{"compound": "lanthanum antimonide", "space_group": "P4/mmm, No. 123", "system": "in the unit cell of PuSb", "method": "PET-OMat-S (machine-learned potential)", "softest optical mode frequency at q = 0 (negative if unstable) [1/cm]": 107.5}
{"compound": "As3SbSTe5", "space_group": "R3m, No. 160", "method": "MGGAC", "remark": "doubtful: the gap is so narrow that the bands may be crossed or inverted", "calculated energy gap [eV]": 0.09}
{"compound": "Ni7AlGe2", "space_group": "I4/mmm, No. 139", "method": "r2SCAN meta-GGA", "density of electronic states g(E) within roughly 0.2 eV on either side of the Fermi level [states/eV per atom]": 0.438}
{"compound": "La2PAs", "space_group": "Fd-3m, No. 227", "method": "BEEF-vdW", "remark": "doubtful: it includes the strain energy of another functional's geometry", "formation energy per atom [eV per atom]": -1.57}